We ran r2SCAN on monoclinic Sr2ZnO3 (strontium zinc oxide) in #15 and found that its C46 is -4.8 GPa. We ran r2SCAN on cubic Zr-Ni-Ir-In compound ZrNiIrIn in #216 and found that its fraction of incident sunlight absorbed by an opaque specimen is 48 %, its fraction of daylight transmitted by a 10-nm-thick film is 30 % and its average imaginary part of the interband relative permittivity (800–2500 nm) is 50. We ran r2SCAN on monoclinic La2Nb3Si4 (lanthanum niobium silicide) in #14 and found that its optical reflectivity R at 450 nm is 48 %, its optical reflectivity R at 550 nm is 49 %, its optical reflectivity R at 633 nm is 49 % and its optical reflectivity R at 650 nm is 49 %. When rhombohedral Na4U3S8 (sodium uranium sulfide) in #166 is calculated with r²SCAN+rVV10, the local magnetic moment on U is 1.92 μB.